Computed values

1. migration of S atoms through the bulk iridium lattice: PBEsol (remark: the same calculation in r2SCAN missed its lab check) activation energy including any defect formation 3.02 eV
2. diffusion of Ti through the fcc Rh lattice: PBEsol (remark: the same calculation in r2SCAN missed its lab check) activation energy including any defect formation 4.07 eV
3. N diffusion along the (21-31) twin boundary in hcp Ru: RPBE (remark: the same calculation in r2SCAN missed its lab check) activation energy including any defect formation (along [-12-1-3]) 0.55 eV, activation energy including any defect formation (in the plane, perpendicular to [-12-1-3]) 1.20 eV, activation energy in the easiest direction minus the bulk's -0.33 eV, activation energy in the easiest direction minus the bulk's, plus the segregation energy -1.91 eV